crystal & space group & functional & result \\
\hline
matlockite-type LaOCl & - & r²SCAN & mean La Bader volume 19.1 Å³; mean O Bader volume 12.9 Å³; mean Cl Bader volume 27.0 Å³ \\
Ba$_{3}$Ca$_{2}$Ag$_{4}$ & C2/m & r²SCAN & average net Bader charge per Ba atom 1.05 e; average net Bader charge per Ca atom 1.10 e; average net Bader charge per Ag atom -1.34 e \\
K$_{3}$NaV$_{2}$Cl$_{9}$ & C2/m & r2SCAN+U+rVV10 & magnetization M 0.00 Bohr magnetons per atom \\
NaCuHfS$_{3}$ & Cmcm & r²SCAN & principal component of the electric field gradient at the sodium site 0.26 ×10²¹ V/m²; quadrupole asymmetry parameter for sodium 0.14; Na quadrupolar coupling constant C$_{Q}$ (absolute value) 0.661 MHz; position of the highest-frequency peak in the sodium NQR spectrum 0.331 MHz; principal component of the electric field gradient at the copper site -0.64 ×10²¹ V/m²; quadrupole asymmetry parameter for copper 0.21 \\
Hf$_{2}$ZrCu$_{9}$ & R$\bar{3}$m & r²SCAN & average volume per atom 14.0 A^3/atom \\
FrCu$_{2}$ICl$_{2}$ & P2$_{1}$/m & r2SCAN+rVV10 & electron band mass 0.36 m0 \\
Sn$_{2}$VCl$_{6}$ & P2$_{1}$/c & r2SCAN+U+rVV10 & shortest V–Cl bond length 2.48 Å; shortest Sn–Cl bond length 2.60 Å \\
C$_{18}$H$_{12}$BeN$_{2}$O$_{2}$S$_{2}$ & Aea2 & r2SCAN+rVV10 & principal component of the electric field gradient at the sulfur site 16.1 ×10²¹ V/m²; quadrupole asymmetry parameter for sulfur 0.45; S quadrupolar coupling constant C$_{Q}$ (absolute value) 27.0 MHz; position of the highest-frequency peak in the sulfur NQR spectrum 14.0 MHz \\
C$_{12}$H$_{11}$NO$_{3}$S$_{2}$ & P2$_{1}$ & r2SCAN+rVV10 & bulk modulus B$_{0}$ 10 GPa \\
Zr$_{3}$Ir$_{6}$Si$_{5}$ & Pmmn & r²SCAN & bulk resistivity times mean free path along the axis where the product is largest 36.5 ×10⁻¹⁶ Ω m² \\
TaNbMo$_{6}$ & Amm2 & r²SCAN & CIELAB lightness L* 82; CIE 1976 a* coordinate 0.00; b* coordinate in CIELAB colour space 0.00; CIELAB chroma C* 0.00 \\
LiAgThSe$_{3}$ & Cmcm & r2SCAN+rVV10 & hole effective mass along [010] 0.34 m0; hole effective mass along the c axis 1.8 m0; hole effective mass along a 2.3 m0 \\